Computed values

Compound; System; Theory; Remark; Calculated gap of the thin slab with its surface states (with the products adsorbed) [eV]
slab of Si(110) whose top-layer atoms are each capped with one H; etch step (*Si)(*SiH)2SiF + F2(g) → (*Si)(*SiH)SiF2 + *SiHF (F2 breaking the Si-Si chain bond), 1.25 nm² cell; HSE06-D3(BJ)//r2SCAN+rVV10; "its k-points omit Γ, so the gap may be too wide; the molecule's second half may instead land elsewhere or escape"; 2.49
α-cristobalite SiO2(101) with 4.9 single silanols per nm²; "etch step (*O)2Si(OH)2 + H2O(g) → (*O)Si(OH)3 + *OH (H2O breaking the Si-O back bond, with a neighbouring group of the surface as the proton's relay; once the site has reacted with 1 H2O), 1.63 nm² cell"; HSE06-D3(BJ)//r2SCAN+rVV10; the product has a lower form; 7.54